Crystal & System & Theory & Remark & Initial-state contribution to the O 1s binding energy shift from the average over O atoms in the defect-free film [eV] \\
\hline
underdense amorphous InGaZnO$_{4}$ of density 4.75 g/cm³ & O atom (neighbours Ga at 1.80 Å (which has 4 O), Zn at 1.95 Å (4 O), In at 2.13 Å (5 O)), sample 7, generated by quenching, no defect introduced & r2SCAN meta-GGA & not checked against measurements; a learned potential made the glass & -0.37 \\